crystal	space group	system	theory	donor ionization energy ΔED from the conduction band edge [eV]	acceptor level above the VBM [eV]	ionization energy of the deepest defect level, measured from the nearer band edge [eV]
Hf3Ge2SiO12	#15	copper interstitial (Cu_{i})	r²SCAN, against HSE06's band edges	1.53	4.79	2.60